At the r2SCAN level, Y at the Σ5 (001) twist GB in bcc Mo (0.99 nm² per solute atom) (remark: not checked against measurements) shows a solute energy at the fracture surface, left in place after cleavage, relative to substitutional solution in bulk Mo (negative = segregates) of -3.23 eV.